InP (indium monophosphide), interstitial Si atom (Siᵢ), in the lowest form on its migration path; PBEsol (remark: a rival form or path lies close; the same calculation in r2SCAN missed its lab check); relaxation volume at charge +2, Fermi level at the top of the valence band: 21.6 Å^3; relaxation volume for q = +2, EF at the CBM: 47.3 Å^3
monoclinic zirconium(IV) oxide (space group P2₁/c), Re incorporated on the Zr sublattice (Re_Zr), net spin 0 μB at charge -3 and 1 μB at charge -4, in a metastable form at charge -3; HISS (remark: one charge is never the lowest (negative U); a lower electronic state was found; this method missed its lab check); charge-state transition level (4−/3−) referenced to the VBM: 4.84 eV; charge-state transition level (4−/3−) under the CBM: 1.29 eV
freestanding Hf₀.₅Zr₀.₅O₂ membrane with (001) faces and 6 cation layers, derived from the polar oIII polymorph (Pca2_1), polar axis c, Hf and Zr in alternate planes, with 1 × (O²⁻ added on the positive face and O²⁻ taken off on the negative face) per 26 Å² cell, faces named by its polarization as cut; one-shot HSE06 on r²SCAN+rVV10 orbitals and geometries (remark: not checked against measurements); bulk energy difference ΔE, parent phase minus monoclinic (P21/c) phase: 66.7 meV per cation
the reaction HCO* → CO* + H* on Al/Co-terminated CoAl(110); RPBE//rev-vdW-DF2 (remark: the saddle is mainly another motion than the bond's breaking); Ea from the adsorbed reactant: 0.56 eV
intermediate of the gas-phase ligand exchange Ru(Me-amd)2(CO)2 + Si2H6 → RuH(Me-amd)(CO)2 + CH3NC(CH3)N(CH3)SiH2SiH3, singlet, with both the old and the new bonds; Me-amd: N,N'-dimethylacetamidinate; PBE0-D3(BJ)//ωB97X-D3(BJ) (remark: not checked against measurements); H(298 K) − ΣH(free reactants, 298 K): -10.3 kJ mol⁻¹
amorphous indium gallium oxide with an atomic In:Ga ratio of 1:1, O vacancy (charge +1; the missing O was bonded to 3 In and 1 Ga; nearest metals In at 1.9 Å, In at 2.1 Å, Ga at 2.4 Å, In at 2.6 Å and In at 3.8 Å); HSE06 on r²SCAN geometries (remark: not checked against measurements; a learned potential made the glass; this form is never the stable one in HSE06); RMS field spread σB of the whole In, Ga and H EPR hyperfine pattern about its center of gravity: 340.0 mT; residual In, Ga and H hyperfine-induced ESR width without the dominant nucleus (SD of the full spectrum about its centre): 40.0 mT; participation ratio P of the spin distribution (~180-atom cell, whole cell = 1): 0.038
H loss from cyclo[CH₂CH₂CH₂CH₂CH₂CH₂]* to the surface, giving cyclo[CH₂CH₂CH₂CH₂CH₂CH]* + H*, on N/Ti-terminated TiN(100); harmonic transition-state theory on r²SCAN+rVV10//rev-vdW-DF2 (remark: the same calculation in rev-vdW-DF2 missed its lab check on barriers); log10 k_fwd (s⁻¹) at 200 °C: -2.7; log10 k_fwd (s⁻¹) at 300 °C: -0.3; log10 k_fwd (s⁻¹) at 400 °C: 1.5; log10 of the reverse rate constant in s⁻¹ at 300 °C, per site at unit coverages: 6.4; common logarithm of the reaction probability per molecule striking the surface from the gas at 300 °C: -10.8
the reaction Ru(CH2CHCHCH2)(CO)3* + O* → Ru(CO)3* + CH2CHCHCH2O* on Ru(0001); r²SCAN+rVV10//rev-vdW-DF2 (remark: the same calculation in rev-vdW-DF2 missed its lab check; the saddle is only one stage's, and another may be higher; a much lower path may exist; DFT didn't follow the whole path); reaction barrier referenced to the separately adsorbed reactants: 2.96 eV
amorphous indium gallium zinc oxide with an atomic ratio of In:Ga:Zn = 2:1:3, Zn atom (with a share of the trapped electrons; neighbours O at 1.94 and 2.10 Å; nearest metal Zn at 2.59 Å; 2.65 Å from the defect) at interstitial H (charge -1; as a hydroxyl; nearest metals Zn at 2.5 Å, Zn at 2.6 Å, In at 2.7 Å, In at 2.9 Å and Zn at 2.9 Å); HSE06 ΔSCF on r²SCAN geometries (remark: not checked against measurements; a learned potential made the glass; it may ionize in a larger cell; metals trap two of the electrons, and in HSE06 such forms are almost never as stable as charge +1; without the cell's charged background, about 0.2 eV higher per unit of positive charge); zinc 2p core-level binding energy minus its mean value in the film without defects: -0.27 eV
amorphous Si3N4 with 4.3 NH2 and 4.3 NH per nm², reaction [CH3O3S]* + Hf(NMe2)4 → NMe2* + [CH3O3S]Hf(NMe2)3 (Hf(NMe2)4 = tetrakis(dimethylamido)hafnium) at a full inhibitor layer of methanesulfonic acid (bound by MeSO3H + NH2* → CH3SO3* + NH3; 3.4 per nm²), less one molecule per cell,, 1.16 nm² cell, gas at 10 Pa; transition-state theory on HSE06-D3(BJ)//r²SCAN+rVV10 (remark: not checked against measurements; an unconfirmed saddle; its edge-sharing tetrahedra may be unusually reactive; one patch of a glass that a learned potential made; the slab has a lower form; with estimated vibrations); log10 k_fwd (k_fwd in s⁻¹, adsorbed reactant) at 250 °C: -4.5
hydroxylated anatase TiO₂(001) with 4.7 × 10¹⁴ terminal OH cm⁻² and 6.2 × 10¹⁴ adsorbed HF cm⁻², removal of one surface atom as TiF4(g), 1.28 nm² cell; r²SCAN+rVV10 (remark: not checked against measurements; a rebuilt layer, which a real surface needn't reach; an upper bound); E_removal (easiest site found, any ligands from the surface): 3.90 eV
amorphous InGaZnO4 of low density (5.53 g/cm³), O atom (neighbours Ga at 1.83 Å (which has 4 O), Ga at 1.88 Å (4 O), Zn at 2.07 Å (5 O); 3.77 Å from the defect) at an O vacancy (charge 0; the missing O was bonded to 1 In, 2 Ga and 1 Zn; nearest metals Zn at 1.5 Å, Ga at 1.7 Å, Ga at 2.3 Å, In at 2.4 Å and Ga at 3.7 Å); LAK with a full core hole on r²SCAN geometries (remark: such values missed their lab check; a learned potential made the glass); defect-induced shift of the same atom's O K-edge onset: -0.47 eV; O K-edge XAS centroid shift vs. the same atom in the defect-free structure: 0.09 eV
amorphous indium gallium zinc oxide with an atomic ratio of In:Ga:Zn = 1:3:2, Ga atom (bonded to 4 O at 1.82 to 1.89 Å), defect-free, quenched sample 3; HSE06 on r²SCAN geometries (remark: such values missed their lab check; a learned potential made the glass); ⁷¹Ga QCC (C_Q): -18.3 MHz
the gas-phase reaction Ag(dmap) → Ag + dmap, dmap: 1-dimethylamino-2-propoxo; a collision-limit estimate on PBE0-D3(BJ) (remark: not checked against measurements); maximum possible log10 k∞ at 200 °C, k∞ in s⁻¹: -3.7; maximum possible log10 k∞ at 300 °C, k∞ in s⁻¹: -0.1; maximum possible log10 k∞ at 400 °C, k∞ in s⁻¹: 2.4
amorphous indium zinc oxide with an atomic In:Zn ratio of 1:3, In atom (bonded to 6 O; 3.67 Å from the defect) at an O vacancy (charge 0; the missing O was bonded to 2 In and 2 Zn; nearest metals Zn at 1.5 Å, In at 1.9 Å, In at 2.4 Å, Zn at 2.6 Å and Zn at 3.0 Å); r2SCAN (remark: such values missed their lab check, which had only other elements; a learned potential made the glass; it may ionize in a larger cell; includes a lasting rearrangement of the glass); C_Q (e²qQ/h) of ¹¹⁵In: 111 MHz; EFG asymmetry parameter η: 0.73
ceria (ceric oxide), Sn incorporated on the Ce sublattice (Sn_Ce); r2SCAN (remark: this charge state isn't settled); Sn–O nearest-neighbour bond length for charge 0: 2.22 Å; off-center distance of the Sn dopant, charge state 0: 0.00 Å
diamond cubic Si (space group Fd-3m), Al on Si's site next to interstitial Fe, charge +1, spin 2, about Cs symmetry, nucleus: Al with 4 Si at 2.37 to 2.51 Å and 1 Fe at 2.45 Å, part of the defect, 2.45 Å from the atom with the most spin; PBEsol on HSE06 geometries; ²⁷Al quadrupolar coupling constant: -13.5 MHz; ∫(ρ↑ − ρ↓) dV over the atom's Voronoi cell: 0.110 electrons
Ge(100)-(2×1), with one H on each dimer atom, band of the rock of CH3 bonded to N (mixed with the N-C stretch of CH2 bonded to C and N; the higher in wavenumber of 2 such; 3 modes per cell) at the reacting site after the step Ge-H* + Hf(NEtMe)4 → Ge-Hf(NEtMe)3* + HNEtMe, 1.3 nm² cell; rev-vdW-DF2 (remark: not checked against measurements; the product may have lower forms); IIR per cell (E ⊥ surface): 22 km/mol
clean C54-TiSi₂(001), O atom (bonded to C, and to Si and Ti of the surface) of intact adsorbed CoCp(CO)2, coverage 0.64 per nm²; r²SCAN ΔSCF on r²SCAN+rVV10 geometries (remark: its lab check passed, but had no case like this; the thin slab distorts; the surface is metastable, as it has a lower form; at best metastable, as a reacted form is lower; a bond of the surface opens); O 1s binding energy (referenced to the Fermi level, calibrated to one measured line): 531.68 eV
C (carbon) (space group Fd-3m), in shear on (001) along [100], other stresses relaxed; r2SCAN; relative change in shear-plane spacing at 21% shear strain: 3.4 %; relative change in shear-plane spacing at 24.5% shear strain: 4.5 %; relative change in shear-plane spacing at 28% shear strain: 5.8 %
elementary step HBr* → Br* + H* on the Al-terminated (110) surface of γ-phase TiAl; harmonic transition-state theory on optB88-vdW//rev-vdW-DF2 (remark: the same calculation in rev-vdW-DF2 missed its lab check on barriers); log10 k_fwd (s⁻¹) at 200 °C: 12.0; log10 k_fwd (s⁻¹) at 300 °C: 12.0; log10 k_fwd (s⁻¹) at 400 °C: 12.0; log10 of the reverse rate constant in s⁻¹ at 300 °C, per site at unit coverages: -2.1; common logarithm of the reaction probability per molecule striking the surface from the gas at 300 °C: -0.2
gas-phase reaction CH2CHNH2 → CH2CHNH + H; a collision-limit estimate on r²SCAN-D4//PBE0-D3(BJ) with Lindemann falloff (remark: not checked against measurements); log10 of the upper limit to the rate constant in s⁻¹ at 300 °C in 100 Pa of N₂: -15.7
m-hafnium(IV) oxide, Si-H pair (Si_Hf–Hᵢ), charge 0, spin 1/2, about C1 symmetry, nucleus: O with 3 Hf at 2.06 to 2.16 Å, 2.85 Å from the atom with the most spin; DD-PBE0 on HSE06 geometries (remark: this charge is never the stable one); isotropic hyperfine parameter a for ¹⁷O: -20.0 MHz; anisotropic part b of the ¹⁷O hyperfine interaction (A∥ = a_iso + 2b): -3.18 MHz; quadrupolar coupling constant χ of oxygen-17: -0.90 MHz; ∫(ρ↑ − ρ↓) dV over the atom's Voronoi cell: 0.025 electrons
amorphous SiO2 with 4.1 OH per nm², reaction C5H13O2Si* + H2O → C5H14O3Si + H* at a full inhibitor layer of trimethoxy(propyl)silane (bound by Si(nPr)(OMe)3 + H* → SiC5H13O2* + CH4O; 2.8 per nm²), 1.45 nm² cell, gas at 10 Pa; transition-state theory on HSE06-D3(BJ)//r²SCAN+rVV10 (remark: r2SCAN+rVV10 missed its lab check on layers' densities and losses; one patch of a glass that a learned potential made; the loss may only thin the layer; the slab has a lower form); base-10 logarithm of the per-site net rate in s⁻¹ at 150 °C, assuming no competing reactions: -12.5; base-10 logarithm of the per-site net rate in s⁻¹ at 250 °C, assuming no competing reactions: -10.1; base-10 logarithm of the per-site net rate in s⁻¹ at 350 °C, assuming no competing reactions: -8.5; base-10 logarithm of the per-site net rate in s⁻¹ at 450 °C, assuming no competing reactions: -7.3